Calculations on Mn2B2Si [Cmmm] (-0.8% biaxial strain in the (001) plane) with DFT-HSE06 (remark: without LO-TO splitting) yield a highest Γ-point phonon frequency of 988 cm⁻¹. Calculations on TiTaNbAl5 [P4/mmm] with PET-OMat-S (machine-learned potential) (remark: without LO-TO splitting) yield a highest Γ-point phonon frequency of 315 cm⁻¹. With DFT-PBEsol, we obtain for B5PAsSb3 [R3m] (+0.75% biaxial strain in the (10-10) plane) (remark: without LO-TO splitting) a highest Γ-point phonon frequency of 739 cm⁻¹. With DFT-PBEsol, we obtain for Sr2Na2NiO2Se2 [I4/mmm] (remark: without LO-TO splitting) a highest Γ-point phonon frequency of 413 cm⁻¹. Calculations on NbNi5 [F-43m] (at 4 GPa) with PET-OMat-S (machine-learned potential) (remark: without LO-TO splitting) yield a highest Γ-point phonon frequency of 454 cm⁻¹. Calculations on GaAl3N2P2 [P3m1] with DFT-PBEsol (remark: without LO-TO splitting) yield a highest Γ-point phonon frequency of 684 cm⁻¹. With PET-OMat-S+D3(BJ) (machine-learned potential), we obtain for Cs3KLi2P2 [Pm] (remark: without LO-TO splitting) a highest Γ-point phonon frequency of 524 cm⁻¹. Calculations on Mg2ScAl3O8 [Cm] with DFT-PBEsol (remark: without LO-TO splitting) yield a highest Γ-point phonon frequency of 768 cm⁻¹. With DFT-PBEsol, we obtain for YScAu2O6 [P2/m] (remark: without LO-TO splitting) a highest Γ-point phonon frequency of 760 cm⁻¹. With PET-OMAD-S (machine-learned potential), we obtain for Zn2LaSi2 [P4/mmm] (remark: without LO-TO splitting) a highest Γ-point phonon frequency of 417 cm⁻¹. With DFT-PBEsol, we obtain for TiAlSi [Cmcm] (remark: without LO-TO splitting) a highest Γ-point phonon frequency of 400 cm⁻¹. With DFT-HSE06, we obtain for TaRu5 [Cmmm] (on the lattice of TaNi5) (remark: without LO-TO splitting) a highest Γ-point phonon frequency of 350 cm⁻¹. Calculations on Ge2C3 [R3m] with GFN1-xTB (tight binding) (remark: without LO-TO splitting) yield a highest Γ-point phonon frequency of 947 cm⁻¹. With DFT-r2SCAN, we obtain for ordered Hg0.125Zn0.875S [P3m1] (remark: without LO-TO splitting) a highest Γ-point phonon frequency of 341 cm⁻¹. With DFT-PBEsol, we obtain for Pb4CdTeSe4 [I4/m] (remark: without LO-TO splitting) a highest Γ-point phonon frequency of 134 cm⁻¹. With DFT-r2SCAN, we obtain for Heusler NbCo2Al [Fm-3m] (+1.6% biaxial strain in the (001) plane) (remark: without LO-TO splitting) a highest Γ-point phonon frequency of 329 cm⁻¹.